First-principles data

Crystal & System & Functional & Remark & Log10 of the reaction probability per collision from the gas (300 °C, if the layer doesn't block it) \\
\hline
the reaction Ru(EtCp)(dmpd)* → Ru(EtCp)* + dmpd* on Ru(0001) precovered with 5.0 O per nm² & 1.59 nm² cell, dmpd: 2,4-dimethylpentadienyl & harmonic transition-state theory on RPBE//rev-vdW-DF2 & the barrier may be too high, as the path starts above the reactants' lowest state; the path may rise further; only an estimate, as no saddle converged; may be too fast, as any rise to the separated fragments isn't counted & -32.7 \\